DFT results

r²SCAN run on C solute at the Σ5(310)[001] STGB in fcc Cu, preferred segregation site, areal solute density 1/0.81 nm⁻² finished: minimum C-Cu distance from the solute = 1.95 Å, net atomic charge of the C solute (Bader) = -1.05 e, Voronoi atomic volume of segregated C = 7.5 Å^3
r²SCAN run on C at the metal/ceramic-type coincidence boundary joining Cu(111) to the Si-terminated (111) face of 3C-SiC, minimum-energy site, areal solute density 1/0.72 nm⁻², commensurate 13:9 surface cells, θ = 13.9°, ε(SiC) = -1.4%, -1.4% (remark: an idealized interface, with no sites tried inside the SiC) finished: minimum C-Cu distance from the solute = 1.89 Å, net atomic charge of the C solute (Bader) = -1.06 e, Voronoi atomic volume of segregated C = 6.9 Å^3